Simulation summary

At the GW (G₀W₀@PBEsol) level, wurtzite AlSb (P63mc) shows a calculated minimum direct band gap of 1.601 eV. Experiment gives AlSb (F-43m) a smallest direct gap of 2.15 eV.
At the PBEsol level, Ga2PAs (Cm) (+0.8% uniaxial strain along [001]) shows a unit-cell edge length a of 14.53 Å, a lattice constant b of 3.906 Å, a lattice parameter c of 9.414 Å, a crystallographic density D_x of 4.761 g cm⁻³, a mean nearest-neighbour distance of 2.381 Å and a d_min(Ga–first shell) of 2.346 Å.
According to PET-OMat-S (machine-learned potential), rhombohedral Ru₄GeSi₃ (R3) has a lowest optical-branch frequency at the BZ center (negative for an imaginary mode) of 135.9 cm^-1.
At the PBE level, trigonal In₄GaAlSb₆ (P3m1) shows a heat of formation of -0.1 eV/atom.
At the PBE+D3(BJ) level, trigonal MgAl₂SiO₆ (P3̄m1) (-3% (0001) biaxial strain) shows a unit-cell edge length a of 2.815 Å, a lattice parameter c of 14.19 Å, a crystallographic density D_x of 3.450 g cm⁻³, a mean nearest-neighbour distance of 1.782 Å, a d_min(Al–first shell) of 1.689 Å and a maximum first-shell bond length around aluminum of 1.761 Å.
At the PET-OMat-S (machine-learned potential) level, TaZrCN (P3m1) shows an atomic volume of 12 Å^3/atom.
According to SevenNet-l3i5+D3(BJ) (machine-learned potential), orthorhombic Cs₂Sn₂Br₃I₃ (Cmmm) (-1.5% axial strain in the [100] direction) has a ΔE vs. the undeformed cell of 1.246 meV atom⁻¹ and an applied uniaxial stress (σ > 0 for tension) of -0.644 GPa.
At the PBEsol level, rhombohedral Ge₃Si₃N₈ (R3) (+2% biaxial strain in (101̄0), no Poisson relaxation) (remark: doubtful) shows a harmonic average of the effective mass of holes over crystal directions of 1.270 mₑ and a ΔE vs. the undeformed cell of 13.82 meV atom⁻¹.
According to PBE, wurtzite cadmium selenide has a bulk elastic modulus of 45 GPa. Experiment gives it a bulk modulus of 53 GPa.
According to WC, monoclinic GaB₄P₅ (Cm) has a calculated minimum direct band gap of 0.547 eV.
According to mBJ, orthorhombic Ga₄TeSeS₂ (Ama2) has a harmonic average of the effective mass of holes over crystal directions of 0.539 mₑ.
According to PBEsol, a two-dimensional structure of indium monosulfide (-1.5% in-plane uniaxial strain perpendicular to the shortest lattice vector) has a calculated band gap E_g of 2.0 eV.
According to r2SCAN, epsilon-titanium hydride (I4/mmm) (+1.6% biaxial strain in (001), no Poisson relaxation) has a mean density of states in a window of roughly ±0.2 eV centred on E_F of 0.304 states/eV per atom, a mean Fermi velocity ⟨v_F⟩ of 2.995 10⁵ m/s, a ΔE vs. the undeformed cell of 3.373 meV atom⁻¹ and a half-trace of the in-plane stress tensor (compression negative) of 5.240 GPa.
At the vdW-DF-cx level, tetragonal lithium orthoantimonate (I4/mmm) (+1.6% (001) biaxial strain) shows a ΔE vs. the undeformed cell of 4.304 meV atom⁻¹ and a half-trace of the in-plane stress tensor (compression negative) of 4.267 GPa.
At the rSCAN level, cubic NaGe₃ (Pm3̄m) (remark: doubtful) shows a mean Fermi velocity ⟨v_F⟩ of 7.640 10⁵ m/s.
According to LDA, trigonal MgCuO₂ (P3m1) (remark: doubtful) has a heat of formation of -1.9 eV/atom.